orthorhombic Mn$_{3}$Ni$_{2}$O$_{7}$ in #63 was studied in PBE+U, where its formation energy equals -1.45 eV/atom.
orthorhombic Pb$_{3}$Sn$_{3}$STe$_{5}$ in #47 was studied in WC (remark: doubtful: it includes the strain energy of another functional's geometry), where its formation energy equals -0.36 eV/atom.
rhombohedral ordered Mg$_{0.5}$Zn$_{0.5}$O in #166 ((0001) in-plane biaxial strain of +2.4%) was studied in rigid-ion Morse (force field) (remark: without LO-TO splitting), where its highest phonon wavenumber at q = 0 (without LO–TO splitting) equals 682 cm^-1.
Br₆GdNa₃ in R3 (+1.5% [0001] uniaxial strain, lateral dimensions fixed) was studied in DFT-PBE, where its average distance from each atom to its closest neighbor equals 2.894 Å, its smallest first-neighbour distance of bromine equals 2.846 Å and its maximum distance from Br to its first-shell neighbors equals 3.138 Å.